DFT results

Task: estimate the PBEsol result for AlIn4AgSe8 in P-42m, tetragonal.
Answer: calculated band gap 0.37 eV

Task: estimate the DD-RSH-CAM result for calcium hafnate in Imma, orthorhombic.
Answer: calculated band gap 6.95 eV

Q: What does r2SCAN give for pyrite-type GeN2 in Pa-3, cubic?
A: The calculated band gap is 2.93 eV.

Task: estimate the B1WC result for lithium potassium sulphate in F-43m, cubic.
Answer: calculated band gap 6.59 eV